[r2SCAN meta-GGA] MgZn7Se8 (F-43m), point defect Bi_Zn, atomically ordered alloy, substitution at the 4b Wyckoff site, 4 neighbouring Se atoms, average site–Se distance 2.47 Å: Bi–Se nearest-neighbour bond length for charge 0 = 2.79 Å, Bi displacement from the ideal lattice site, charge state 0 = 0.70 Å